First-principles data

At the r²SCAN level, CuAu2FrSe2 (C2/m, no. 12) (under uniaxial strain of +2% in the [010] direction) shows a lattice parameter a of 9.103 Å, a b-axis length of 6.688 Å, a lattice parameter c of 6.460 Å, a density of 7.137 g/cm^3, a nearest-neighbor distance averaged over all atoms of 2.584 Å and a smallest first-neighbour distance of francium of 3.718 Å.